Simulation summary

CsY₃Zn₄Se₂ in No. 166 / r2SCAN / enthalpy of formation -1.04 eV atom⁻¹
CaMgTi2O6 in P42/nmc / r2SCAN / enthalpy of formation -3.31 eV atom⁻¹
KYO₂ in No. 194 / HSE06 / enthalpy of formation -2.84 eV atom⁻¹
LiIrO3 in Pmma / r2SCAN / enthalpy of formation -1.25 eV atom⁻¹
AgNb₂S₄ in No. 156 / rev-vdW-DF2 / enthalpy of formation -0.98 eV atom⁻¹
TiNbCCl₂ in No. 156 / r2SCAN / enthalpy of formation -1.42 eV atom⁻¹
thallium hexachlorostannate in No. 225 / r2SCAN+rVV10 / enthalpy of formation -1.31 eV atom⁻¹
Li₄MgGa in No. 191 / r2SCAN / enthalpy of formation -0.18 eV atom⁻¹
Li₄AgCl₅ in No. 166 / r2SCAN+rVV10 / enthalpy of formation -1.82 eV atom⁻¹
Cs₂Mo₃P₃ in No. 187 / r2SCAN+rVV10 / enthalpy of formation -0.48 eV atom⁻¹
Li₃Ca₄IrN₄ in No. 47 / r2SCAN / enthalpy of formation -0.77 eV atom⁻¹
Ti₂ZnB₂ in No. 65 / r2SCAN / enthalpy of formation -0.77 eV atom⁻¹
sodium antimonate in No. 10 / r2SCAN / enthalpy of formation -1.61 eV atom⁻¹
BrF3 in P212121 / r2SCAN+rVV10 / enthalpy of formation -0.96 eV atom⁻¹
Na₂BiInS₄ in No. 13 / r2SCAN / enthalpy of formation -0.94 eV atom⁻¹
FeP2S in P-1, no spin / r2SCAN / enthalpy of formation -0.38 eV atom⁻¹
Ni₅O₂(OH)₆ in No. 229 / r2SCAN / enthalpy of formation -0.99 eV atom⁻¹
Ge4Te3I2 in P-3m1 / r2SCAN+rVV10 / enthalpy of formation -0.11 eV atom⁻¹
Ba2InO3Br in P4/nmm / r2SCAN+rVV10 / enthalpy of formation -2.55 eV atom⁻¹
Ir₃Pt₂B in No. 160 / r2SCAN / enthalpy of formation 0.02 eV atom⁻¹
CaPb₂Cl₆ in No. 189 / r2SCAN+rVV10 / enthalpy of formation -1.90 eV atom⁻¹
Ba2AsCl in P3m1 / r2SCAN+rVV10 / enthalpy of formation -2.00 eV atom⁻¹
Sc₃Ti₂N₅ in No. 166 / r2SCAN / enthalpy of formation -2.09 eV atom⁻¹
Tl₂Te₂Br in No. 139 / r2SCAN+rVV10 / enthalpy of formation -0.47 eV atom⁻¹
NaLiZn₂P₂ in No. 164 / r2SCAN+rVV10 / enthalpy of formation -0.54 eV atom⁻¹
Li9Cu5Si5 in R3m / r2SCAN / enthalpy of formation -0.26 eV atom⁻¹
In₄Sn in No. 166 / r2SCAN+rVV10 / enthalpy of formation 0.05 eV atom⁻¹
anti-Ruddlesden-Popper Ba₄Bi₂O / r2SCAN / enthalpy of formation -1.70 eV atom⁻¹
LiMnTe₂ in No. 123 / r2SCAN / enthalpy of formation -0.63 eV atom⁻¹
MgPtAl in No. 216 / r2SCAN / enthalpy of formation -0.78 eV atom⁻¹
MoSe₂S₂ in No. 148 / r2SCAN / enthalpy of formation -0.22 eV atom⁻¹
Mg₂ZnTeO₆ in No. 146 / HSE06 / enthalpy of formation -1.88 eV atom⁻¹